Within optB86b-vdW on r2SCAN geometries, the W_Ir defect in iridium in Fm-3m (remark: not checked against measurements) is found to have a solution energy (against bulk W) of -1.30 eV.
Within r²SCAN, an extra In atom in OSG (SiCOH) with a methyl group on every Si (charge q = +1, EF − E_VBM = Eg/2, mean of the per-cell minimum-energy sites) (remark: not checked against measurements; the glass is a bond-switching model) is found to have a solution energy (against bulk In) of 1.20 eV and a solution energy (against a free In atom) of -1.19 eV.
Fluorine trapped by the iridium vacancy in iridium oxide in P4_2/mnm (F next to 2 Ir and 1 O, host O displaced off the lattice sites, including the vacancy's formation, F taken from F2 gas, removed Ir referred to the pure element) was studied in RPBE on rescaled r2SCAN geometries (remark: not checked against measurements), where its solution energy (without zero-point energy) equals 3.40 eV and its solution energy (with zero-point energy from r2SCAN) equals 3.44 eV.
Within PBEsol on r2SCAN geometries, Nb_i in amorphous TiN (initially placed in the largest voids and relaxed, averaged over sites) (remark: not checked against measurements; a learned potential made the glass; the glass settled further at some sites) is found to have a solution energy (against bulk Nb) of -0.58 eV.